Calculated properties

UWO<sub>6</sub> [R-3] by r2SCAN+U -> calculated min. direct gap 2.13 eV
Co<sub>2</sub>Pt<sub>3</sub>O<sub>8</sub> [P4<sub>3</sub>32] by r²SCAN -> bulk modulus B<sub>0</sub> 147 GPa
Ag<sub>3</sub>Cd<sub>3</sub>In [Ama2] by PBEsol -> ρ 9.74 g/cm^3, DOS at the Fermi level 0.27 per eV per atom
Rb<sub>2</sub>SnCl<sub>2</sub>F<sub>2</sub> [Pnma] by DD-r2SCANH with spin-orbit coupling -> calculated electronic band gap 6.3 eV
chromium vanadate-III, temperature: 300 by Boltzmann equation in the hybrid HSE06 (remark: without scattering by spins) -> orientationally averaged κ<sub>ph</sub> at room temperature from the BTE with HSE06 force constants 28.59 W m⁻¹ K⁻¹, lattice thermal conductivity along the least conductive direction at room temperature (BTE, HSE06) 27.11 W m⁻¹ K⁻¹, lattice thermal conductivity anisotropy ratio κ<sub>max</sub>/κ<sub>min</sub> at room temperature (BTE, HSE06) 1.12
CuBe<sub>2</sub>BS<sub>4</sub> [I-4], carriers: electrons by PBEsol, with HSE06's band energies -> acoustic phonon contribution to electron resistivity (to the nearest 5%) 20 %, electron density-of-states effective mass (HSE06) 0.73 mₑ
Cu<sub>6</sub>Mn<sub>13</sub>Ga<sub>5</sub>Te<sub>24</sub>(0 0 1) surface [C222] by r2SCAN+rVV10 -> surface energy γ 0.7 J m⁻²
Y<sub>4</sub>Si<sub>3</sub>H<sub>4</sub>Br<sub>4</sub>F<sub>10</sub> [P-1] by r²SCAN -> formation energy -2.6 eV per atom